Within DFT (PBEsol), orthorhombic DyTi2InGa3 in Fmm2 (shear strain of +3.6% between the [001] and [010] directions) (remark: doubtful: the cells may be in different spin or electronic states, so their differences needn't come from the stated change) is found to have an elastic strain energy of 1.063 meV per atom.
rhombohedral Sc2Ti2Ir3 in R-3m ([1-100] axis strained uniaxially by -1.5%) was studied in PET-MAD-S 1.6 (machine-learned potential), where its elastic strain energy equals 1.766 meV per atom and its uniaxial tensile stress (negative in compression) equals -2.303 GPa.
Within PET-OMAD-S (machine-learned potential), trigonal Cu2HfP2 in P-3m1 (-1% (0001) biaxial strain) is found to have an elastic strain energy of 2.291 meV per atom and an average of the two in-plane principal stresses (tension taken as positive) of -2.537 GPa.
Within CHGNet 0.3.0+D3(BJ) (machine-learned potential), orthorhombic K2SnAs2 in Ibam (+1.6% [010] uniaxial strain, lateral dimensions fixed) is found to have an elastic strain energy of 0.645 meV per atom and a uniaxial tensile stress (negative in compression) of 0.376 GPa.
Within PET-MAD-S 1.6 (machine-learned potential), tetragonal WTiO4 in I4_1md (+1.6% (001) biaxial strain) is found to have an elastic strain energy of 13.80 meV per atom and an average of the two in-plane principal stresses (tension taken as positive) of 5.708 GPa.
Within PET-OMat-S (machine-learned potential), D019 MoCo3 (-0.5% (0001) biaxial strain) is found to have an elastic strain energy of 0.850 meV per atom and an average of the two in-plane principal stresses (tension taken as positive) of -2.447 GPa.
HfMn2As2 in I4/mmm (+1% biaxial strain in the (110) plane, other dimensions held) was studied in PET-OMat-S (machine-learned potential), where its elastic strain energy equals 3.423 meV per atom and its average of the two in-plane principal stresses (tension taken as positive) equals 3.466 GPa.
Within rVV10, α-SnO in P4/nmm (+1.2% uniaxial strain along [110]) is found to have an elastic strain energy of 1.238 meV per atom and a uniaxial tensile stress (negative in compression) of 1.769 GPa.
tetragonal UFe2Si2 in I4/mmm (+2.25% (001) biaxial strain) was studied in DFT-LDA (remark: doubtful), where its elastic strain energy equals 17.85 meV per atom and its average of the two in-plane principal stresses (tension taken as positive) equals 9.091 GPa.
Within PET-OMat-S (machine-learned potential), Ti6Co5Ir in Immm (+1% uniaxial strain along [010]) is found to have an elastic strain energy of 0.626 meV per atom and a uniaxial tensile stress (negative in compression) of 1.458 GPa.
Within MACE-MPA-0 (machine-learned potential), monoclinic Rh3Ni7 in C2/m (-1% (100) biaxial strain) is found to have an elastic strain energy of 2.984 meV per atom and an average of the two in-plane principal stresses (tension taken as positive) of -4.009 GPa.
isoferroplatinum (FePt3) (-0.8% (001) biaxial strain) was studied in MEAM (force field) (remark: not the ground state), where its elastic strain energy equals 1.383 meV per atom and its average of the two in-plane principal stresses (tension taken as positive) equals -1.998 GPa.
Within r2SCAN+D3(BJ), hexagonal OsO2F4 in P6_1 (+1.5% (0001) biaxial strain) is found to have an elastic strain energy of 0.621 meV per atom and an average of the two in-plane principal stresses (tension taken as positive) of 0.467 GPa.
Within r2SCAN+D3(BJ), monoclinic InSb3S2Te4 in Pm (under biaxial strain of +2% in the (001) plane, other dimensions fixed) is found to have an elastic strain energy of 6.173 meV per atom and an average of the two in-plane principal stresses (tension taken as positive) of 1.624 GPa.
Within PET-OMat-S (machine-learned potential), tetragonal Hf5RhRu4 in P4/mmm (-2% (001) biaxial strain) is found to have an elastic strain energy of 14.63 meV per atom and an average of the two in-plane principal stresses (tension taken as positive) of -6.612 GPa.
Within MEAM (force field), orthorhombic MnFe in Cmmm (under biaxial strain of +2.4% in the (010) plane, other dimensions fixed) is found to have an elastic strain energy of 12.75 meV per atom and an average of the two in-plane principal stresses (tension taken as positive) of 6.606 GPa.
Within MACE-MPA-0 (machine-learned potential), tetragonal AgCu5P in P4/mmm (under biaxial strain of +2.4% in the (100) plane, other dimensions fixed) is found to have an elastic strain energy of 10.76 meV per atom and an average of the two in-plane principal stresses (tension taken as positive) of 4.881 GPa.
tetragonal Ga2S2Te in I4_1md ([100] axis strained uniaxially by +1%) was studied in HSE06 hybrid DFT (remark: doubtful: the cell may not be fully relaxed), where its elastic strain energy equals 0.233 meV per atom and its uniaxial tensile stress (negative in compression) equals 0.411 GPa.
tetragonal BaZn2Bi2 in I4/mmm (+1.5% [110] uniaxial strain, lateral dimensions fixed) was studied in MACE-MPA-0 (machine-learned potential), where its elastic strain energy equals 0.893 meV per atom and its uniaxial tensile stress (negative in compression) equals 0.654 GPa.
tetragonal CoAg2Cu2 in I4/mmm (-1% (001) biaxial strain) was studied in PET-OMat-S (machine-learned potential), where its elastic strain energy equals 0.644 meV per atom and its average of the two in-plane principal stresses (tension taken as positive) equals -0.751 GPa.
Within DFT (PBEsol), tetragonal AgInS2 (under biaxial strain of +2.25% in the (001) plane, other dimensions fixed) is found to have an elastic strain energy of 9.336 meV per atom and an average of the two in-plane principal stresses (tension taken as positive) of 2.661 GPa.
Within BLYP, antiperovskite Ba3SnO (-3% (001) biaxial strain) is found to have an elastic strain energy of 15.09 meV per atom and an average of the two in-plane principal stresses (tension taken as positive) of -2.397 GPa.
Mo4S3SeTe4 in P3m1 (-1.5% biaxial strain in the (0001) plane) was studied in rev-vdW-DF2, where its elastic strain energy equals 6.631 meV per atom and its average of the two in-plane principal stresses (tension taken as positive) equals -3.230 GPa.
Within WC, InAl3P4 in Amm2 (+1% biaxial strain in the (100) plane) is found to have an elastic strain energy of 2.167 meV per atom and an average of the two in-plane principal stresses (tension taken as positive) of 1.561 GPa.